DFT results

Within r²SCAN+rVV10, the reaction Se-Se + H2O → Se-OH + H-Se of one molecule with one Se-Se bond in As2Se3 glass (at one 2.36 Å bond picked for a low product, with the attacked Se bonded to 1 Se and 1 As, and the leaving Se to 1 Se and 1 As at an angle of 108° to the bond, with the molecule beside it, before it reacts) (remark: a learned potential made the glass) is found to have a Bader charge of the attacked Se of -0.20 e, a Bader charge of the leaving Se of -0.16 e, a Bader charge of the molecule's O of -1.25 e and a Bader charge of the transferred H of 0.60 e.